tetragonal ordered Sn0.125Ge0.75Si0.125 in I-4, #82; the study of doping limits (r2SCAN+rVV10, against HSE06's band edges); p-type pinning energy relative to the VBM: -1.51 eV; n-type pinning energy below the CBM: -0.43 eV